scalar-relativistic MP2 gives the Mg–Mn pair (neutral atoms, isolated) (lowest state identified, atoms colliding head-on, vs. initial relative kinetic energy) (remark: not checked against measurements; less sure, as one determinant describes the pair poorly) a distance of closest approach at 1 eV of 2.483 Å, a distance of closest approach at 3 eV of 1.979 Å, a distance of closest approach at 10 eV of 1.508 Å, a distance of closest approach at 30 eV of 1.170 Å and a distance of closest approach at 100 eV of 0.890 Å.
scalar-relativistic LDA gives the Cl–Cd pair (neutral atoms, isolated) (lowest state identified, atoms colliding head-on, vs. initial relative kinetic energy) (remark: not checked against measurements) a distance of closest approach at 1000 eV of 0.571 Å and a distance of closest approach at 3000 eV of 0.3879 Å.
scalar-relativistic ωB97M-V predicts that the Be–C pair (neutral atoms, isolated) (lowest state identified, atoms colliding head-on, vs. initial relative kinetic energy) (remark: not checked against measurements) has a distance of closest approach at 1 eV of 1.222 Å, a distance of closest approach at 3 eV of 1.133 Å, a distance of closest approach at 10 eV of 0.947 Å, a distance of closest approach at 30 eV of 0.710 Å, a distance of closest approach at 100 eV of 0.4548 Å and a distance of closest approach at 300 eV of 0.2929 Å.
scalar-relativistic LDA predicts that an isolated pair of neutral Na and Ar atoms (lowest electronic state found, head-on collision, by centre-of-mass energy) (remark: not checked against measurements) has a distance of closest approach at 1000 eV of 0.3921 Å and a distance of closest approach at 3000 eV of 0.2382 Å.
scalar-relativistic CCSD(T) gives the P–Pt pair (neutral atoms, isolated) (lowest state identified, atoms colliding head-on, vs. initial relative kinetic energy) (remark: not checked against measurements; lacks spin-orbit coupling, which matters here) a distance of closest approach at 1 eV of 1.627 Å, a distance of closest approach at 3 eV of 1.573 Å, a distance of closest approach at 10 eV of 1.452 Å, a distance of closest approach at 30 eV of 1.278 Å and a distance of closest approach at 100 eV of 1.045 Å.
scalar-relativistic CCSD(T) predicts that the Ar–Ge pair (neutral atoms, isolated) (lowest state identified, atoms colliding head-on, vs. initial relative kinetic energy) (remark: not checked against measurements) has a distance of closest approach at 1 eV of 2.190 Å, a distance of closest approach at 3 eV of 1.903 Å, a distance of closest approach at 10 eV of 1.585 Å, a distance of closest approach at 30 eV of 1.306 Å, a distance of closest approach at 100 eV of 1.002 Å and a distance of closest approach at 300 eV of 0.736 Å.
scalar-relativistic r2SCAN predicts that the Ga–Cs pair (neutral atoms, isolated) (lowest state identified, atoms colliding head-on, vs. initial relative kinetic energy) (remark: not checked against measurements) has a distance of closest approach at 1000 eV of 0.658 Å and a distance of closest approach at 3000 eV of 0.4664 Å.
scalar-relativistic LDA predicts that the I–Xe pair (neutral atoms, isolated) (lowest state identified, atoms colliding head-on, vs. initial relative kinetic energy) (remark: not checked against measurements) has a distance of closest approach at 1000 eV of 0.750 Å and a distance of closest approach at 3000 eV of 0.537 Å.
scalar-relativistic CCSD(T) gives the Ne–Ne pair (neutral atoms, isolated) (lowest state identified, atoms colliding head-on, vs. initial relative kinetic energy) (remark: the same calculation in r2SCAN missed its lab check on noble gases' repulsion below 80 eV) a distance of closest approach at 1 eV of 1.783 Å, a distance of closest approach at 3 eV of 1.548 Å, a distance of closest approach at 10 eV of 1.289 Å, a distance of closest approach at 30 eV of 1.047 Å, a distance of closest approach at 100 eV of 0.690 Å and a distance of closest approach at 300 eV of 0.4826 Å.
scalar-relativistic Hartree-Fock predicts that the Cr–Cr pair (neutral atoms, isolated) (lowest state identified, atoms colliding head-on, vs. initial relative kinetic energy) (remark: not checked against measurements) has a distance of closest approach at 10 eV of 1.460 Å, a distance of closest approach at 30 eV of 1.152 Å, a distance of closest approach at 100 eV of 0.887 Å, a distance of closest approach at 300 eV of 0.690 Å, a distance of closest approach at 1000 eV of 0.508 Å and a distance of closest approach at 3000 eV of 0.3418 Å.
scalar-relativistic CCSD(T) predicts that an isolated pair of neutral N and Y atoms (lowest electronic state found, head-on collision, by centre-of-mass energy) (remark: not checked against measurements) has a distance of closest approach at 1000 eV of 0.4137 Å and a distance of closest approach at 3000 eV of 0.266 Å.
scalar-relativistic ωB97M-V gives the He–Ca pair (neutral atoms, isolated) (lowest state identified, atoms colliding head-on, vs. initial relative kinetic energy) (remark: not checked against measurements) a distance of closest approach at 1 eV of 1.890 Å, a distance of closest approach at 3 eV of 1.504 Å, a distance of closest approach at 10 eV of 1.168 Å, a distance of closest approach at 30 eV of 0.857 Å, a distance of closest approach at 100 eV of 0.557 Å and a distance of closest approach at 300 eV of 0.3668 Å.